Computed values

r2SCAN+D3(BJ) gives Si4C3Ge in P-43m (+1.5% biaxial strain in the (001) plane) (remark: doubtful: the k-mesh, or the interpolation on it, may be too coarse) a density of states within about 0.2 eV of the Fermi level of 0.106 states/eV per atom.